| formula | system | theory | remark | on-site force constant of Au (softest direction) [eV/Å²] | on-site force constant of Au (intermediate direction) [eV/Å²] | on-site force constant of Au (stiffest direction) [eV/Å²] |
|---|---|---|---|---|---|---|
| zinc-blende GeSi | Au interstitial defect (Au$_\text{i}$), ordered model, charge +1 | r²SCAN | rough, as an atom is too loosely held to be harmonic | 1.6 | 10.4 | 10.4 |
| GaAs | Au atom occupying a Ga lattice site (AuGa), neutral, 2 unpaired electrons | HSE06 | rough, as its electronic state depends on the k-points | 5.5 | 5.5 | 8.3 |